Calculations on amorphous Ta48Hf40Si12 oxide with r2SCAN+rVV10 (remark: a learned potential made the glass; this method failed its lab check; its conductivities tend to be low) yield a κ$_{AF}$ at 100 K of 0.339 W/(m K), a κ$_{AF}$ at 150 K of 0.456 W/(m K), a κ$_{AF}$ at 200 K of 0.544 W/(m K), a κ$_{AF}$ at 250 K of 0.610 W/(m K), a κ$_{AF}$ at 400 K of 0.726 W/(m K) and a κ$_{AF}$ at 500 K of 0.765 W/(m K). Calculations on a-As$_{45}$Te$_{29}$Se$_{26}$ with r2SCAN+rVV10 (remark: a learned potential made the glass) yield an isochoric specific heat capacity from harmonic phonons at 500 K of 0.269 J/(g K) and an isochoric specific heat capacity from harmonic phonons at 600 K of 0.270 J/(g K). With r2SCAN with HSE06's shift, we obtain for amorphous Al46B30Si24 oxynitride with 36% N (remark: a learned potential made the glass) a calculated Tauc gap of 5.155 eV and a refractive index at a wavelength of 633 nm of 1.725. With r2SCAN+rVV10, we obtain for amorphous 76.5SiO$_2$·23.5La$_2$O$_3$ (remark: a learned potential made the glass) an isochoric specific heat capacity from harmonic phonons at 500 K of 0.588 J/(g K) and an isochoric specific heat capacity from harmonic phonons at 600 K of 0.617 J/(g K). With r2SCAN with HSE06's shift, we obtain for a-As$_{16}$Sb$_{50}$Te$_{34}$ (remark: a learned potential made the glass) a refractive index at a wavelength of 1550 nm of 5.555. With r2SCAN+rVV10, we obtain for a-(SnO$_2$)$_{0.548}$(ZnO)$_{0.376}$(In$_2$O$_3$)$_{0.075}$ (remark: a learned potential made the glass) an isochoric specific heat capacity from harmonic phonons at 100 K of 0.175 J/(g K), an isochoric specific heat capacity from harmonic phonons at 150 K of 0.257 J/(g K), an isochoric specific heat capacity from harmonic phonons at 200 K of 0.319 J/(g K), an isochoric specific heat capacity from harmonic phonons at 250 K of 0.365 J/(g K), an isochoric specific heat capacity from harmonic phonons at room temperature of 0.399 J/(g K) and an isochoric specific heat capacity from harmonic phonons at 400 K of 0.441 J/(g K). Calculations on amorphous Si42N39H19 at 2.081 g/cm³ with r2SCAN with HSE06's shift (remark: a learned potential made the glass; this method failed a lab check: refractive index) yield a refractive index at a wavelength of 633 nm of 2.103. With r2SCAN+rVV10, we obtain for amorphous C48H27Si25 at 2.115 g/cm³ (remark: a learned potential made the glass; this method failed its lab check; its conductivities tend to be low) a diffuson thermal conductivity (Allen-Feldman) at room temperature of 0.792 W/(m K) and an α(300 K) of 0.437 mm²/s.